First-principles data

## wurtzite-structure AlN containing 4.17 at.% calcium and 4.17 at.% zirconium relative to total cations, cell and ions relaxed to zero stress, single Al44Ca2Zr2N48 SQS cell
DFT-HSE06 results
remark: the same calculation in r2SCAN+rVV10 missed its lab check
kt2 (electromechanical coupling): 9.4 %

## HfI4/Co(0001), clean surface, molecularly adsorbed at 1.19 per nm²
r²SCAN+rVV10 results
net Bader charge of the adsorbate: -0.22 e
ΔΦ_ads: -1.01 eV
size of the Hirshfeld-partitioned spin moment on the adsorbed species: 0.37 μ_B

## gas-phase reaction Al(CH3)3 → Al(CH2)(CH3) + CH4
RPBE//PBE0-D3(BJ) results
remark: not checked against measurements
reaction enthalpy at 298 K: 227.9 kJ/mol

## Gd-doped polar orthorhombic ZrO2 (Pca2₁) with Gd on 6.25% of cation sites and charge-compensating vacancies on 1.56% of O sites, lattice-matched to the polar phase's (111) plane under -2% biaxial strain, own minimum-energy orientation, cation disorder from a single Zr30Gd2O63 SQS
DFT-PBEsol results
remark: not checked against measurements; the best-oriented polar phase is strongly distorted; 4f levels left out
calculated E_g (counting any defect levels): 3.71 eV

## amorphous 10:1:1 indium-gallium-zinc oxide, Zn atom (bonded to 4 O; 3.66 Å from the defect) at interstitial H (charge +1; as a hydroxyl; nearest metals Zn at 2.2 Å, In at 2.5 Å, In at 2.6 Å, In at 2.7 Å and In at 2.9 Å)
HSE06 on r²SCAN geometries results
remark: such values missed their lab check; a learned potential made the glass
⁶⁷Zn NMR quadrupolar coupling parameter C_Q: -22.3 MHz

## gas-phase TiF(OH) fragmenting into Ti(OH) and atomic fluorine
PBE0-D3(BJ)//ωB97X-D3(BJ) results
remark: not checked against measurements; a ground state's spin is unsure
bond dissociation energy (BDE) at 0 K: 6.43 eV

## Nd-doped polar orthorhombic Hf0.5Zr0.5O2 (Pca2₁) with Nd on 18.8% of cation sites and charge-compensating vacancies on 4.69% of O sites, zero external stress, one Hf13Zr13Nd6O61 SQS supercell, one domain, index 1 for the long axis and 3 for the polar axis, pointing along P relative to fluorite
r²SCAN+rVV10 results
remark: not checked against measurements; the polar phase is strongly distorted
piezoelectric charge coefficient (d33): 0.1 pm/V
piezoelectric charge coefficient (d31): 2.4 pm/V
piezoelectric charge coefficient (d32): -1.6 pm/V
piezoelectric charge coefficient (d15): 4.4 pm/V
piezoelectric charge coefficient (d24): 11.2 pm/V
film piezoelectric modulus d33,f under substrate clamping, along c: 0.20 pm/V

## alpha-quartz silica [#154], (v_{O}–Mg_{Si}) defect complex, charge +1, spin 1/2, about C1 symmetry, nucleus: O with 2 Si at 1.59 to 1.61 Å, 2.56 Å from the atom with the most spin
DFT-HSE06 results
remark: HSE06, which gave the structure, may spread the hole too far
p-orbital spin population in the atom's PAW sphere: 0.029 electrons

## reactant-complex minimum on the gas-phase potential energy surface for the silylation MoCl4 + Si2H6 → Mo(SiH3)Cl3 + SiH3Cl, on the triplet surface
ωB97X-D3(BJ) results
Si–Cl separation for the bond created by the reaction: 3.44 angstrom
Si-Cl Mayer bond order (bond formed by the reaction): 0.02

## splitting of GeCl3-OGeH3 (GeO2 model cluster) at the Ge–O bond by H2O2 (its O–O bond remaining unbroken) under aqueous conditions, explicit solvation by 3 further H2O, 1 mol dm⁻³ etchant, by an associative mechanism
ωB97M-V/C-PCM//B3LYP-D4 results
remark: this method missed its lab check; in ωB97M-V/SMD it lies below a neighboring minimum, so is no barrier from that side
Gibbs energy of the hydrogen-transfer transition state TS5 referenced to infinitely separated reactants at 25 °C: 51.4 kJ/mol
Gibbs energy of the sixth transition state relative to the separated reactants (H transfer, 25 °C): 54.8 kJ/mol

## gas-phase reaction InMe2(NH2) → InMe(NH2) + Me
a collision-limit estimate on CCSD(T)//PBE0-D3(BJ) results
remark: not checked against measurements
log10 of an upper bound on the high-pressure rate constant in s⁻¹ at 200 °C: -11.1
log10 of an upper bound on the high-pressure rate constant in s⁻¹ at 300 °C: -5.9
log10 of an upper bound on the high-pressure rate constant in s⁻¹ at 400 °C: -2.2

## In3AlAs4 [P-43m], P on In's site, an ordered alloy
DD-RSH-CAM results
PL FWHM (300 K, hole capture, initial charge +1): 0.27 eV

## 2H-tungsten diselenide [#194], Hf_{W}
r²SCAN+rVV10 with HSE06 band edges results
remark: spin-orbit coupling matters here, and is left out; less sure for a partly filled d or f shell
trap level E_t − E_v (-2/-1): 0.78 eV
trap depth E_c − E_t (-2/-1): 0.73 eV

## Si-N bond breaking in silicon nitride (modeled by the cluster SiF3-NHSiH3) by an aqueous F⁻/NH4⁺ etchant, 3 extra explicit H2O, [preassociated etchant] = 1 M, associative mechanism
ωB97M-V/C-PCM//B3LYP-D4 results
remark: this method missed its lab check; ωB97M-V's Si-N barriers are far below those from measured etch rates
effective activation Gibbs energy at 25 °C (maximum rise above the lowest preceding minimum, reactants included): 35.6 kJ/mol
log10 k (Eyring, per bond, k in s⁻¹, 25 °C, 1 M preassociated etchant): 6.6

## rutile TiO2 with 1 Al for Ti and 1 Ta for Ti in 8 formula units, lowest arrangement found, (110) film at +2% biaxial strain, space group P1
DFT-PBEsol results
remark: not checked against measurements; for one orientation of the dopants
lowest zone-center optical phonon frequency of the 24-atom cell without LO-TO splitting: 42 cm⁻¹
highest optical phonon frequency at q = 0 (24-atom cell, no non-analytical correction): 822 cm⁻¹

## polar orthorhombic (Pca21) Hf0.5Zr0.5O2 with S on 3.12% of the anion sites, zero stress, single Hf16Zr16O62S2 SQS, homogeneous polarization switching via the tetragonal phase
DFT-PBEsol results
remark: not checked against measurements; the tetragonal structure is distorted
energy barrier to polarisation reversal, ΔE_b: 84.6 meV per formula unit
ΔE(reversed − initial), same dopant site occupancy: 1.1 meV per formula unit
spontaneous polarization P_s (half the switched charge along c): 60.3 μC/cm2